Simulation summary

amorphous Si₃N₄ film surface with NH₂ and NH site densities of 4.3 and 4.3 nm⁻², respectively, reaction Ru(tmm)(CO)3 → Ru(tmm)(CO)2* + CO (Ru(tmm)(CO)3 = tricarbonyl(trimethylenemethane)ruthenium) at a full inhibitor layer of pinacolborane (bound by HBpin + H* → BC6H12O2* + H2; 1.7 per nm²), less one molecule per cell,, cell footprint 1.16 nm² | r2SCAN+rVV10 (remark: an unconfirmed saddle; one patch of a glass that a learned potential made; the slab has a lower form) | Ru–N distance of the forming or breaking bond in the activated complex: 2.81 Å | Ru–C distance of the forming or breaking bond in the activated complex: 2.57 Å